Calculated properties

When the (10-10) surface of AgCd3 (P63/mmc) is calculated with DFT (r2SCAN), the surface energy is 0.61 J/m^2.

We ran DFT (r2SCAN) on the (10-2) surface of Li5Al10Nb3V2N20 (P21) (remark: may be polar) and found that its surface energy is 1.86 J/m^2.